Simulation summary

| Compound | Space group | Functional | Lowest optical phonon frequency at Γ (imaginary shown as negative) [cm-1] |
|---|---|---|---|
| La4Pd2Zn2BC | I4/mmm | MACE-MPA-0 (machine-learned potential) | -30.13 |